Calculated properties

Compound & System & Functional & Density of states within about 0.2 eV of the Fermi level [states/eV per atom] \\
\hline
HfSeTe & sheet, two layers, turned 180°, Te over Hf & DFT-PBE & 0.219 \\
titanium diselenide & freestanding sheet, parallel bilayer, Se-on-Se stacking & DFT (LDA) & 0.310 \\